Crystal & Space group & System & Theory & Calculated band gap [eV] \\
\hline
lutetium nickel phosphide (LuNiP) & F-43m & (110)-oriented surface, 6.1 Å slab & PBE & 0.0 \\
hafnium tungsten oxide (HfWO₅) & Pm & - & HSE06 & 2.0 \\
ZrNb2 & P-6m2 & - & LAK & 0.0 \\
thorium ruthenium germanide (ThRu₂Ge₂) & I4/mmm & - & r2SCAN+rVV10 & 0.0 \\